DFT results

Crystal; Space group; Case; Method; Remark; Substitutional energy [eV]
InGaZnO₄; R3m, #160; Sr_In, substitution level 1/4; DFT-r2SCAN; -; 0.05
PtPdCu₆; P4/mmm, #123; Mn_Pd, substitution level 1/4; DFT-r2SCAN; -; 0.24
Ta₃Si₅C₈; Pm, #6; Ga_Si (site 4 of 5), substitution level 1/10; r2SCAN-L; doubtful: it includes the strain energy of another functional's geometry; 0.12
In₇NP₆; Cm, #8; As_P (site 3 of 3), substitution level 1/12; PET-OMAD-S+D3(BJ) (machine-learned potential); -; 0.09
HfTeH2; R3m; I substituting for Te, 1 in 16; DFT (LDA); doubtful: it includes the strain energy of another functional's geometry; 0.40
MgCd₇Te₈; I4̄2m, #121; In_Cd (site 3 of 3), substitution level 1/14; r2SCAN+rVV10; doubtful: it includes the strain energy of another functional's geometry; 1.02
Ga₃AlNP₃; Pmm2, #25; In_Al, substitution level 1/4; PBEsol+D3(BJ); doubtful: it includes the strain energy of another functional's geometry; 0.97
TaSnS₂Se₂; P3̄m1, #164; Br_S, substitution level 1/8; rev-vdW-DF2; -; 0.22
Cu₂HgSnTe₄; I4̄2m, #121; S_Te, substitution level 1/16; DFT-PBEsol; -; -0.24
Ga₂PAs; P1, #1; Ge_Ga (site 3 of 4), biaxially strained by +2% in the (010) plane ({110} in cubic notation), substituted fraction 1/16; DFT (LDA); doubtful: it includes the strain energy of another functional's geometry; 1.38
Pt₄Cu₃; R3, #146; Pd_Pt (site 1 of 2), substitution level 1/16; PET-OMat-S (machine-learned potential); -; 0.02
Mg₅VO₆; C2/m, #12; S_O (site 2 of 2), substitution level 1/18; DFT-r2SCAN; doubtful: two programs disagree under PBEsol; 4.93
Ag₂HPO₄; P3₁12, #151; Cd_Ag (5-fold site), substitution level 1/6; r2SCAN+rVV10; -; -0.67
MgPb₅SSe₅; P2/m, #10; P_Se (next to 6 Pb), substitution level 1/10; r2SCAN+SOC; doubtful: it includes the strain energy of another functional's geometry; 1.70
TaMo₃Se₈; Pmm2, #25; S_Se (site 3 of 4), substitution level 1/16; rev-vdW-DF2; doubtful: it includes the strain energy of another functional's geometry; -0.56
Cu11Sb3; Pm; Pd substituting for Cu (site 6 of 6), 1 in 22; DFT-HSE06; doubtful; -0.89
PdNb₂S₆; C2/m, #12; Te_S (site 2 of 3), substitution level 1/18; rVV10; -; 1.12
Ni₅SiAs; P4/mmm, #123; Ga_As, substitution level 1/4; DFT-HSE06; doubtful: it includes the strain energy of another functional's geometry; 0.17
Sr₃Pt₇Au₂; C2/m, #12; In_Au, substitution level 1/6; MACE-MPA-0 (machine-learned potential); -; -0.45
CaZnIn₅; P4/mmm, #123; Hg_Zn, substitution level 1/4; r2SCAN+D3(BJ); -; 0.17
GaAl₄BP₆; P1, #1; Cd_Al (site 2 of 4), substitution level 1/8; WC; doubtful: it includes the strain energy of another functional's geometry; 1.81
Y₃Pd₂Ga; P4/mmm, #123; Zr_Y (8-fold site), substitution level 1/12; DFT-PBEsol; -; 0.67
RbFeS₂; Immm, #71; Mg_Fe, substitution level 1/8; DFT-PBEsol; -; 0.08
Ca2Zn4AlGe3; P-4m2; Ni substituting for Zn (site 3 of 3), 1 in 16; DFT-r2SCAN; -; -0.82